DFT results

Within PBEsol, one adsorbed Ge atom on an Al(110) substrate (remark: not checked against measurements) is found to have an adsorption energy from the free atom (negative if bound) of -4.799 eV.